## CrB-type VB, after r2SCAN structural relaxation, unit cell with c < a < b
PBEsol + Boltzmann transport with a constant mean free path results
remark: the same calculation in r2SCAN missed its lab check
ordinary Hall coefficient for B ∥ a and ω_cτ ≪ 1 at 295 K (R_H < 0 for electrons): -5.48 ×10⁻¹⁰ m³/C
ordinary R_H (B ∥ b, B → 0, 295 K): -2.90 ×10⁻¹⁰ m³/C
initial slope dρ_H/dB of the ordinary Hall resistivity at 295 K for B ∥ c (negative if electron-like): -8.03 ×10⁻¹⁰ m³/C
ordinary R_H at 295 K (low-field limit, directional average, negative if electron-like): -5.47 ×10⁻¹⁰ m³/C